Simulation summary

crystal; space group; functional; volume [Å³/atom]
Ba₄Ca₃; I4/mmm; r²SCAN; 56.6